First-principles data

Calculations on C on B's site next to interstitial H in BN [F-43m] (charge 0, atom: N with 1 C at 1.48 Å and 3 B at 1.53 to 1.60 Å, 1.5 Å from the defect) with r²SCAN ΔSCF (remark: such values missed their lab check) yield a ΔBE(N 1s) vs. defect-free bulk of 0.92 eV, a N 1s BE shift due to initial-state effects, relative to the perfect lattice of 1.00 eV and a core-hole screening component of the nitrogen 1s XPS chemical shift vs. the defect-free crystal of -0.08 eV.
Calculations on hafnium-doped wurtzite Zn$_{0.67}$Mg$_{0.33}$O (4.17% of the cation sites) with 4.17% compensating cation vacancies (stress-free, Zn$_{28}$Mg$_{16}$Hf$_{2}$O$_{48}$ SQS supercell, one configuration) with DFT (PBEsol) (remark: not checked against measurements) yield an ε$_{11}$^S (static, ⊥ c) of 7.86 and a clamped static relative permittivity along the c axis of 12.24.
Calculations on MoCl5 adsorbed on a full inhibitor layer of trichloro(propyl)silane (bound by Si(nPr)Cl3 → SiC3H7* + 3 Cl*; 2.0 per nm²) on bare Mo(110) surface (lateral cell area: 1.54 nm²) with rev-vdW-DF2//r²SCAN+rVV10 (remark: not checked against measurements; the inhibitors move aside, over an unknown barrier) yield an E$_{ads}$ of the molecule (negative = bound) of -1.73 eV.
Calculations on $\mathrm{Cd_{Ga}}$ in hexagonal gallium nitride (net charge -1 e) with r²SCAN + T-matrix (remark: not checked against measurements; the defect's scattering is probably a little low; a weak resonance can come from the cell's size) yield a phonon frequency at the scattering resonance of 3.1 THz.
With r²SCAN+rVV10, we obtain for an Al atom (in AlClHO; bonded to O and Cl, and to 2 O of the surface) of the adsorbed product of the step O-AlMeCl* + H2O → O-AlCl(OH)* + CH4 (earlier: AlMe2Cl monomer binds at O-H and loses Me as CH4) on amorphous InGaZnO4 with 6.9 OH per nm² (coverage 0.86 per nm²) (remark: one small patch, and a learned potential made the glass; the surface is metastable, as it has a lower form; the product may have lower forms) a bonded Al–O distance of 1.79 Å, a bonded Al–Cl distance of 2.12 Å, a length of the shortest bond from aluminum to surface oxygen of 1.72 Å, a longest Al–O(surf) bond length of 1.82 Å and a height above the topmost non-hydrogen atom of the adsorbate-free surface of 0.9 Å.
With rev-vdW-DF2//r²SCAN+rVV10, we obtain for the etch step (*O)3Si(OH) + HI(g) → (*O)3SiI + H2O(g) (HI replacing OH) on amorphous SiO$_{2}$ surface bearing 4.1 OH per square nanometre (four-coordinate silicon site, initial bond distances to oxygen 1.59, 1.61, 1.64 and 1.65 Å, 1.45 nm² cell) (remark: r2SCAN+rVV10 missed its lab check on barriers; a lower path may exist; one patch of a glass that a learned potential made; one site of one small amorphous model; the surface is metastable, as it has a lower form) a reaction barrier with respect to the adsorbed reactant of 1.55 eV, an energy of the transition state relative to the isolated reactants of 1.18 eV and an E$_{a}$,rev (from the adsorbed products) of 1.03 eV.
Calculations on [TiO(HPO$_{4}$)(H$_{2}$O)$_{4}$]⁰(aq) (distorted octahedral, singlet, ligand bound by 1 phosphoryl O, protonated at phosphoryl O; ligand, in any protonation state: phosphate) with B3LYP-D4/C-PCM with no outer waters yield a harmonic frequency of the highest-energy normal mode of 3821 1/cm.
Calculations on the aqueous conversion of [Zn(NH2OH)(OH)(H2O)4]⁺ (octahedral, singlet, ligand bound by 1 amine N, protonated at O on N) to [Zn(NH2OH)(OH)(H2O)3]⁺ (trigonal bipyramidal, singlet, ligand bound by 1 amine N, protonated at O on N) (balanced by liquid water; ligand, in any protonation state: hydroxylamine) with r²SCAN-D4/SMD//B3LYP-D4 with no outer waters (remark: not checked against measurements) yield a standard ΔG at 25 °C of 9.5 kJ/mol.
With one-shot HSE06 on r²SCAN+rVV10 orbitals and geometries, we obtain for anatase TiO$_{2}$ (101) (bulk I41/amd, free-standing slab, 6 cation layers) (pristine surface) (remark: not checked against measurements; these methods wrongly put other TiO2 phases below rutile) an excess energy over the rutile-type (P42/mnm) bulk crystal of 28.4 meV per cation and an energy of the parent bulk crystal relative to bulk rutile (P42/mnm) of -90.5 meV per cation.
Calculations on the reaction N-H* + Ru(tmm)(CO)3 → N-Ru(CO)3(tmm·H)* (Ru(tmm)(CO)3 = tricarbonyl(trimethylenemethane)ruthenium) at a full inhibitor layer of butanal (bound by butanal → C4H8O*; 0.9 per nm²) on amorphous Si$_{3}$N$_{4}$ with 4.3×10¹⁴ cm⁻² NH$_{2}$ and 4.3×10¹⁴ cm⁻² NH (lateral cell area: 1.16 nm²) with HSE06-D3(BJ)//r²SCAN+rVV10 (remark: not checked against measurements; from a constrained structure, not a true saddle; its edge-sharing tetrahedra may be unusually reactive; one patch of a glass that a learned potential made; the slab has a lower form; the true top may be higher) yield an apparent barrier (transition state vs. separated reactants) of 0.19 eV, an energy barrier with respect to the adsorbed state of 1.01 eV and a shift of the transition-state energy by the inhibitor, inhibited less uninhibited surface, each at its best site of -0.16 eV.
With harmonic transition-state theory on optB88-vdW//rev-vdW-DF2, we obtain for the reaction Ti(N(CH3)2)2Cl2* + AlH2* → Ti(N(CH3)2)2Cl* + AlH2Cl* on Al-terminated γ-TiAl(110) (remark: the same calculation in rev-vdW-DF2 missed its lab check on barriers; a bond is so stretched that an adsorbate may be little more than its pieces) a log10 of the site-normalized backward rate constant in s⁻¹ at unit coverages, 300 °C of 4.8.
Calculations on titanium silicon carbide [P6$_{3}$/mmc, no. 194] (r2SCAN-optimized geometry) with LAK + Boltzmann transport with a constant mean free path (remark: the same calculation in r2SCAN missed its lab check) yield an ordinary R$_{H}$ at 295 K (H ∥ a, low-field limit, negative if electron-like) of -3.09 ×10⁻¹⁰ m³/C, a weak-field ordinary Hall constant at 295 K for a c-axis field (positive if hole-like) of 1.73 ×10⁻¹⁰ m³/C and a direction-averaged ordinary low-field Hall coefficient R$_{H}$ at 295 K (negative for electrons) of -1.48 ×10⁻¹⁰ m³/C.
Calculations on the reaction Ru(dmpd)* + O* → Ru* + CH3C(CH2)CHC(CH3)CH2O* on Ru(0001) (dmpd: 2,4-dimethylpentadienyl) with RPBE//rev-vdW-DF2 (remark: this method puts whole depositions too far uphill) yield an energy of reaction with all species adsorbed separately of 1.12 eV.
With B2GP-PLYP-D3(BJ)//ωB97X-D3(BJ), we obtain for the process TaCl$_{2}$Br(g) + e⁻ → TaClBr(g) + Cl⁺(g) + 2e⁻ (remark: not checked against measurements; a ground state's spin is unsure) a thermochemical reaction threshold ΔE(0 K) of 17.64 eV.
With r2SCAN meta-GGA, we obtain for an O atom (bonded to 2 Ga and 1 Zn; 2.46 Å from the defect) at an O vacancy holding two H (charge 0; as two H on metals; the missing O was bonded to 3 Ga; nearest metals Ga at 1.6 Å, Ga at 2.2 Å, Ga at 3.1 Å, Zn at 3.2 Å and Ga at 3.3 Å) in amorphous Ga-Zn oxide (Ga:Zn = 2:1) (remark: such values missed their lab check; a learned potential made the glass) a ¹⁷O quadrupole coupling constant (C_Q) of -5.44 MHz and an electric-field-gradient (EFG) asymmetry η of 0.61.
Calculations on the reaction chain-C6* → CCCC* + C2* on Si-terminated IrSi(011) (axes b < a < c) (chain-C6: a chain of bare carbon atoms) with RPBE//rev-vdW-DF2 yield an activation energy (E$_{a}$) relative to the adsorbed reactant state of 2.12 eV.
Calculations on the reaction C2H3O2* + H2O → AcOH + OH* at a full inhibitor layer of acetic acid (bound by AcOH + OH* → C2H3O2* + H2O; 5.4 per nm²) on a-Al$_{2}$O$_{3}$ slab with 7.2 surface OH per nm² (lateral cell area: 1.11 nm²) with r²SCAN+rVV10 (remark: this method missed its lab check on layers' densities and losses; one patch of a glass that a learned potential made; the slab has a lower form) yield a reaction energy from the separated reactants to the adsorbed products of 0.33 eV, a reaction energy to the fully separated products, referenced to the separated reactants of 1.18 eV and a desorption energy E$_{des}$ of the gas-phase product of 0.85 eV.
Calculations on vapor-phase SiH$_{2}$ insertion into a bond of RhH(CO)$_{4}$ producing Rh(SiH$_{3}$)(CO)$_{4}$ with transition-state theory with Eckart tunneling on CCSD(T)//ωB97X-D3(BJ) (remark: the same calculation in ωB97M-V missed its lab check on rates; a lower saddle may exist; overstated, as the saddle lies below the reactants; may be far slower at low pressure; its basis overbinds saddles with such heavy atoms, so the barrier is probably too low) yield a common logarithm of the high-pressure limiting rate coefficient in cm³ molecule⁻¹ s⁻¹ at 100 °C of -9.4, a common logarithm of the high-pressure limiting rate coefficient in cm³ molecule⁻¹ s⁻¹ at 200 °C of -9.6, a common logarithm of the high-pressure limiting rate coefficient in cm³ molecule⁻¹ s⁻¹ at 300 °C of -9.9 and a common logarithm of the high-pressure limiting rate coefficient in cm³ molecule⁻¹ s⁻¹ at 400 °C of -10.3.
Calculations on an O atom (in ClMoO2; bonded to Mo, and to Zn of the surface) of the adsorbed product of the step O-H* + MoO2Cl2 → O-MoO2Cl* + HCl on hydroxylated (0001) surface of wurtzite ZnO with 5.6 bridging OH groups per nm² (at a coverage of 0.92/nm²) with HSE06 ΔSCF on r²SCAN+rVV10 geometries (remark: not checked against measurements; the slab has an unscreened polarization field; the product may have lower forms; less sure, as electrons probably drifted into a level that the hole pulls down) yield an O 1s binding energy shift relative to O bonded to Mo in gas-phase MoO$_{2}$Cl$_{2}$ of -4.83 eV.
Calculations on the first transition state in the aqueous cleavage of the Si-O bond of Si(OH)3-OSn(OH)3 (a cluster model of a silicate of Sn) by F⁻ (3 further explicit waters, etchant at 1 mol/L, associative path; at this point: Si-F forms) with ωB97M-V/SMD//B3LYP-D4 yield a Wiberg bond order (WBO) of the silicon–oxygen bond to the leaving group of 0.78, an intrinsic atomic orbital partial charge on the central silicon atom of 1.87 e, an IAO charge q(O) of the leaving atom of -1.06 e and a Si-F Wiberg bond order (forming bond) of 0.30.
With r²SCAN+rVV10, we obtain for an unsupported 8-cation-layer Hf$_{0.5}$Zr$_{0.5}$O$_{2}$ (100) slab cleaved from the tetragonal P42/nmc phase (hkl for a 3.6 × 3.6 × 5.2 Å cell, Hf/Zr planes alternating, 1 × (O → NH) per face per 37 Å²) (remark: not checked against measurements; the film left that phase as it relaxed, and what it became depends on the search) an average nearest-neighbour bond length in cation plane 1 counted inwards from the surface (mean of upper and lower faces) of 2.118 Å, an average nearest-neighbour bond length in cation plane 2 counted inwards from the surface (mean of upper and lower faces) of 2.140 Å, an average nearest-neighbour bond length in cation plane 3 counted inwards from the surface (mean of upper and lower faces) of 2.116 Å and an average nearest-neighbour bond length in cation plane 4 counted inwards from the surface (mean of upper and lower faces) of 2.123 Å.
With LDA on r²SCAN+rVV10 geometries, we obtain for a shorted capacitor of tetragonal (P4mm) BaTiO3 (001) between Rh(001) electrodes (17 cation planes thick, ending in TiO2, fcc Rh strained to fit the film, abrupt single-domain model) (remark: not checked against measurements; carriers spilled into the film in r2SCAN+rVV10, so barriers and fields reflect a pinned band edge, not the interface) an out-of-plane electric field E$_{film}$ (negative if opposed to the polarization P) of -1.6 MV/cm.
Calculations on the Zr(OH)$_{2}$ + Cl channel of gas-phase ZrCl(OH)$_{2}$ dissociation with PBE0-D3(BJ)//ωB97X-D3(BJ) (remark: not checked against measurements; a ground state's spin is unsure) yield a dissociation energy at 0 K of 5.40 eV.
With ωB97X-D3(BJ), we obtain for gaseous TaCl4(OMe)⁻ (doublet, anion of: tetrachloro(methoxo)tantalum) a Hirshfeld charge of the tantalum atom of 0.47 e, an algebraically smallest Hirshfeld charge of an individual chlorine atom of -0.36 e, a most positive Cl net atomic charge by Hirshfeld partitioning of -0.29 e, a Hirshfeld partial charge on the methoxido ligand of -0.19 e, a Hirshfeld spin population on the Ta atom of 0.79 and a lowest spin population on an individual chlorine atom from Hirshfeld analysis of 0.05.